First-principles data

| compound | space group | system | theory | formation energy [eV/atom] |
|---|---|---|---|---|
| TaV2W2Si10 | I4/mmm | - | DFT (r2SCAN) | -0.36 |
| Al4Co6WTi | Pmmm, orthorhombic | - | DFT-PBEsol | -0.45 |
| PtSn2Hf2Se10 | Cm, monoclinic | 2D sheet, 1 layer | rVV10 | -0.58 |
| Au4ScCa | P4/mmm, tetragonal | - | DFT-PBEsol | -0.71 |
| Al2InSc4N7 | R-3m, rhombohedral | - | DFT-PBEsol | -1.46 |
| In3GaAl2As6 | Cm | - | DFT (r2SCAN) | -0.47 |
| Cs2SbOF5 | I4mm, tetragonal | - | SevenNet-0 (machine-learned potential) | -2.44 |
| ordered In0.6Ga0.4As0.4Sb0.6 | C2, monoclinic | - | DFT (r2SCAN) | -0.30 |